1. amorphous InGaZnO4 (a-InGaZnO4), O atom (bonded to 2 In and 2 Zn at 2.02 to 2.16 Å), undefected host, quenched structure no. 4: r2SCAN with semicore states (remark: such values missed their lab check; a learned potential made the glass; the sign means little, as η is near 1) quadrupole coupling C_Q of ¹⁷O 1.70 MHz